Calculated properties

Within r²SCAN, an isolated Zn solute atom in CaPdSi (P2₁/c) (remark: it replaces Si) is found to have a dissolution energy at saturation of 0.22 eV and a ΔV on adding the solute of 2.3 Å³ per solute atom.
A neutral vacancy on the Sc sublattice (V_Sc) in Sc₃RhSi₃ (Pnma) (4c site (0.1, 0.25, 0.42), under Sc-rich conditions) was studied in r²SCAN, where its unrelaxed formation energy E_f equals 3.48 eV and its change in net magnetic moment equals -1.5 μ_B.
Within HSE, a Mg-on-Cu substitution (Mg_Cu) in YCuSe₂ (P2/m) (remark: further charges may be stable) is found to have an ε(1+/0) − E_v of 1.58 eV and an E_c − ε(1+/0) of 0.02 eV.
Within r2SCAN+rVV10, a (100)-oriented Cs₂Ge₂Se₅ surface (C2/c) (Se termination above Se and Cs, from the bulk band edges) is found to have a conduction band minimum below the vacuum level of 3.12 eV.
Interstitial Ta (Taᵢ) diffusion in ZnTe (F-43m) (zinc-blende, q=+1, unpaired electrons: 2) was studied in HSE (remark: The search reached its limit of time before it had tried every likely hop, so a lower path is likelier than usual), where its barrier to long-range migration in three dimensions equals 1.35 eV.
Within r²SCAN, a randomly substituted solid solution of Pd₁₋ₓRhₓ (x = 0.746) (Fm-3m) is found to have an average volume per atom of 14.0 Å3/atom.
Within r2SCAN with HSE06 band edges, a vacancy on the P sublattice (V_P) in CdGeP₂ chalcopyrite (at the chemical potential limit most favorable to the defect) is found to have an E_form at the VBM (q = -3) of 5.97 eV.
An isolated La solute atom in Sr₂CoScAsO₃ (P4/nmm) was studied in r²SCAN (remark: it replaces Sr; with a chemical potential of -2.55 eV for the replaced atom), where its solution energy relative to the elemental solute equals -3.54 eV.
Within r2SCAN with HSE06 band edges, Ni on Mg's site in CuMg2InS4 (I-42m) (remark: further charges may be stable) is found to have an ε(1+/0) − E_v of 0.63 eV, an E_c − ε(1+/0) of 1.77 eV, an ε(0/1-) − E_v of 2.07 eV and an E_c − ε(0/1-) of 0.33 eV.
The N-Ga pair (N_O–Ga_Zr) in monoclinic ZrO₂ (P2₁/c) was studied in HSE, where its binding energy (energy released on pairing) for Fermi level in the middle of the gap equals -0.05 eV, its binding energy (energy released on pairing) for Fermi level at the conduction band minimum equals -0.05 eV and its binding energy (energy released on pairing) for neutral pair from neutral constituents equals 2.32 eV.
An Al-on-Ge substitution (Al_Ge) in CaGeO₃ garnet (crystallographic site 8d, x/a = 0, y/b = 0, z/c = 0.5) was studied in r2SCAN with HSE06 band edges (remark: further charges may be stable), where its photoluminescence linewidth at room temperature for recombination of a conduction-band electron with the defect in charge state 0 equals 0.71 eV.
Within r²SCAN, a dilute B solute on Ge's site in MnGaGe (P4/nmm) (remark: with a chemical potential of 0.0 eV for the replaced atom) is found to have a solution energy relative to the elemental solute of 1.55 eV.